AsBHfTi (space group P6<sub>3</sub>mc, #186) (lattice parameters set to HfTiAsP values) was studied in r²SCAN, where its calculated band-gap energy equals 0.00 eV.

Within r²SCAN, In4Pb3 (space group R-3m) (on the lattice of In4Sn3) is found to have a calculated band-gap energy of 0.00 eV.

Bi<sub>6</sub>S<sub>2</sub>Te<sub>7</sub> (space group C2/m, #12) (-4.5% isotropic strain within the (100) plane) was studied in evGW0@r²SCAN, where its calculated band-gap energy equals 1.02 eV.

copper aluminum manganese selenide (CuAl<sub>4</sub>MnSe<sub>8</sub>) (space group R3m, #160) was studied in HSE06, where its calculated band-gap energy equals 0.00 eV.

ordered CdS<sub>0.25</sub>Se<sub>0.75</sub> (space group Pmm2, #25) (lattice parameters set to Hg<sub>4</sub>SSe<sub>3</sub> values) was studied in r²SCAN+rVV10, where its calculated band-gap energy equals 1.04 eV.

AsTe2 (space group C2/m) was studied in WC, where its calculated band-gap energy equals 0.00 eV.

Within WC, barium gallium germanide (Ba<sub>3</sub>Ga<sub>4</sub>Ge<sub>2</sub>) (space group C2/m, #12) (+1.5% isotropic strain within the (001) plane) is found to have a calculated band-gap energy of 0.00 eV.

Within HSE06, cadmium hafnium fluoride (CdHfF<sub>6</sub>) (space group P4/mmm, #123) (P4/mmm ordered phase, 67% dissimilar pairs) is found to have a calculated band-gap energy of 6.50 eV.

body-centered cubic V (+2% isotropic strain within the (111) plane) was studied in HSE06, where its calculated band-gap energy equals 0.00 eV. When unstrained V (Im-3m) is measured, the band gap is 0 eV (a metal, no gap).

Within HSE06, Mg4Pd3Au (space group R-3m) is found to have a calculated band-gap energy of 0.00 eV.

Within TPSSh, magnesium silver tin selenide (MgAg<sub>2</sub>SnSe<sub>4</sub>) (space group I-42m, #121) (-0.75% isotropic strain within the (110) plane) is found to have a calculated band-gap energy of 0.86 eV.

half-Heusler GePtTi (+1.5% strain applied along the [110] axis) was studied in PBEsol, where its calculated band-gap energy equals 0.85 eV.

Within PBEsol+DMFT, ordered W<sub>0.5</sub>Mo<sub>0.5</sub>N (space group P-6m2, #187) is found to have a calculated band-gap energy of 0.00 eV.

tantalum tungsten sulfide (TaW<sub>2</sub>S<sub>6</sub>) (space group Cm, #8) (+0.8% strain applied along the [010] axis) was studied in rev-vdW-DF2, where its calculated band-gap energy equals 0.00 eV.

Within mBEEF, HfPd<sub>6</sub>Al intermetallic (space group Amm2, #38) is found to have a calculated band-gap energy of 0.00 eV.

HfN<sub>8</sub>Si<sub>5</sub> (space group I-4, #82) (+1% isotropic strain within the (001) plane) was studied in GW (G₀W₀@HSE06), where its calculated band-gap energy equals 5.17 eV.

Within LDA, mercury bismuth oxide (HgBi<sub>2</sub>O<sub>4</sub>) (space group C2/m, #12) is found to have a calculated band-gap energy of 2.10 eV.

Within HSE06, BaClNPb (space group Pmm2, #25) (at 3 GPa) is found to have a calculated band-gap energy of 0.00 eV.

Within HSE06, Pd<sub>3</sub>Ni<sub>7</sub> intermetallic (space group C2/m, #12) is found to have a calculated band-gap energy of 0.00 eV.

zirconium tin sulfide (ZrSn<sub>3</sub>S<sub>8</sub>) (space group Cm, #8) was studied in LDA (remark: doubtful: the gap is so narrow that the bands may be crossed or inverted), where its calculated band-gap energy equals 0.10 eV.

C<sub>8</sub>H<sub>12</sub>O<sub>4</sub> (space group P-1, #2) was studied in r²SCAN0, where its calculated band-gap energy equals 6.00 eV.

Within DD-RSH-CAM, CsICl6 (space group R-3) (-4.5% biaxial strain in the (0001) plane) is found to have a calculated band-gap energy of 4.29 eV.

zinc-blende BeS (space group F-43m, #216) (+1% isotropic strain within the (001) plane) was studied in PBEsol+D3(BJ), where its calculated band-gap energy equals 2.72 eV. Experiment gives unstrained BeS (F-43m) a band gap of 5.5 eV.

Within r²SCAN, titanium molybdenum germanide (Ti<sub>3</sub>MoGe<sub>2</sub>) (space group P-3m1, #164) is found to have a calculated band-gap energy of 0.00 eV.

Cu2CdSiSe2Te2 (space group C2) (on the lattice of Cu2CdSiS2Te2) was studied in HSE06, where its calculated band-gap energy equals 1.62 eV.

Within sX-LDA, ordered LiMg<sub>0.5</sub>Cd<sub>0.5</sub>P (space group P-4m2, #115) is found to have a calculated band-gap energy of 1.69 eV.

C14H4S12 (space group P-1) (+3% uniaxial strain along [010]) was studied in M06-HF (remark: doubtful: the cells may differ in a second way, such as a distortion that only some of them made, so their differences needn't come from the stated change), where its calculated band-gap energy equals 7.07 eV.

Within HISS, Ta<sub>3</sub>Ti<sub>2</sub>W<sub>3</sub> intermetallic (space group Immm, #71) is found to have a calculated band-gap energy of 0.00 eV.

Within HSE06, ordered KLiSe<sub>0.5</sub>Te<sub>0.5</sub> (space group P4mm, #99) is found to have a calculated band-gap energy of 3.24 eV.

Within PBEsol, a nanosheet of As<sub>5</sub>P is found to have a calculated band-gap energy of 0.20 eV.

Within HSE06, V5W3Pd4 (space group I4mm) (I4mm order with 33% unlike pairs) is found to have a calculated band-gap energy of 0.00 eV.

Within SCAN, Ba<sub>2</sub>GeO<sub>4</sub> (space group Ama2, #40) is found to have a calculated band-gap energy of 4.19 eV.